DFT results

Calculations on a surface Al atom (bonded to 6 O; 0.7 Å below the adsorbate-free surface's top heavy atom) beside reacted SiCl4 (split into Cl3Si (on Al and O) and Cl (on Al)) on clean α-Al2O3(0001) surface (coverage = 0.73/nm2) with r2SCAN ΔSCF on r2SCAN+rVV10 geometries (remark: its lab check passed, but had no case like this; its calibration, in a metal, may not carry over; other products may be lower) yield a core-level Al 2p3/2 binding energy (from the vacuum level of the adsorbate-free surface, calibrated to one measured line) of 78.86 eV. With PBEsol ΔSCF on r2SCAN+rVV10 geometries, we obtain for a surface Al atom (bonded to 6 Ni and 2 Al, and to O of the adsorbate; 0.2 Å above the adsorbate-free surface's top heavy atom) beside reacted MoOCl4 (split into Cl3MoO (on Al and Ni) and Cl (on Al and Ni)) on clean NiAl(110) (coverage = 1.08/nm2) (remark: its lab check passed, but had no case like this; its calibration, in a metal, may not carry over; other products may be lower) a core-level Al 2p3/2 binding energy (from the Fermi level, calibrated to one measured line) of 72.95 eV. With r2SCAN ΔSCF on r2SCAN+rVV10 geometries, we obtain for a surface Al atom (bonded to 6 Ru and 3 Al, and to F of the adsorbate; level with the adsorbate-free surface's top heavy atom) beside reacted MoF6 (split into F5Mo (on Al and Ru) and F (on Al and Ru)) on bare RuAl(110) (coverage 1.00 per nm²) (remark: its lab check passed, but had no case like this; its calibration, in a metal, may not carry over; other products may be lower) a core-level Al 2p3/2 binding energy (from the Fermi level, calibrated to one measured line) of 72.28 eV. With r2SCAN ΔSCF on r2SCAN+rVV10 geometries, we obtain for a surface Al atom (bonded to 3 N, and to O of the adsorbate; 0.1 Å above the adsorbate-free surface's top heavy atom) beside reacted MoO2Cl2 (split into ClMoO2 (on Al and N) and Cl (on Al)) on bare AlN(10-10) (coverage 1.08 per nm²) (remark: its lab check passed, but had no case like this; its calibration, in a metal, may not carry over; other products may be lower) a core-level Al 2p3/2 binding energy (from the vacuum level of the adsorbate-free surface, calibrated to one measured line) of 78.34 eV.